| Crystal | Space group | Theory | Remark | Result |
|---|---|---|---|---|
| platinum boride (Pt4B3) | C2/c, monoclinic | LDA | - | average DOS within approximately ±0.4 eV of the Fermi level 0.239 states/eV per atom |
| ruthenium cobalt nickel silicide (RuCo2Ni2Si10) | R-3m, rhombohedral | SevenNet-l3i5 (machine-learned potential) | without LO-TO splitting | highest-frequency Γ mode without LO–TO splitting 431 cm^-1 |